Q: What does HSE06 with spin-orbit coupling where it matters, at 300 K give for calcite-type aluminum orthoborate (R-3c, rhombohedral)?
A: The density-of-states mass of the electrons in HSE06 is 1.48 mₑ.

Q: What does r²SCAN+U give for KGe2V3O9 (P63/mmc)?
A: The bulk modulus is 105 GPa.

Q: What does r²SCAN+rVV10 give for the (1 0 0) surface plane of lead-tin yellow type I (Pb2SnO4) (P4_2/mbc, tetragonal)?
A: The surface energy is 0.56 J/m2.

Q: What does r2SCAN give for the (111) surface of Nd3BiO6 (Ia-3)?
A: The surface energy is 0.72 J/m2.

Task: estimate the r2SCAN result for the (0001) surface plane of Zr5SiSb3 (P6_3/mcm, hexagonal).
Answer: work function 3.36 eV

Task: estimate the r2SCAN result for AsTeS2 (P1, triclinic).
Answer: density 3.32 g/cm³, energy above competing phases 40 meV/atom and cohesive energy 2.81 eV/atom

Q: What does G0W0@r²SCAN give for tetragonal yttrium pyrogermanate?
A: The calculated excess of the least direct gap over the band gap by G0W0, before the exciton is 0.00 eV.

Task: estimate the r²SCAN+rVV10, against HSE06's band edges result for interstitial Br in AgMg2GaTe4 (I-42m).
Answer: defect's donor level, below the conduction-band bottom 1.35 eV, defect's acceptor level, above the valence-band top 1.02 eV and defect's deepest level, from the nearer band edge 1.02 eV

Q: What does r2SCAN give for Cr3V2Si3 (Ibam, orthorhombic)?
A: The shear modulus is 115 GPa and the Young's modulus is 262 GPa.

Task: estimate the r²SCAN+rVV10 result for CdLaAsO (P4/nmm, tetragonal).
Answer: calculated band gap 1.61 eV

Task: estimate the r²SCAN+rVV10 result for Ca2AsI (R-3m, rhombohedral).
Answer: surface energy of the lowest termination of the easiest face 0.46 J/m²

Task: estimate the r2SCAN result for CuTi3N (Cmcm, orthorhombic).
Answer: energy of formation -0.94 eV/atom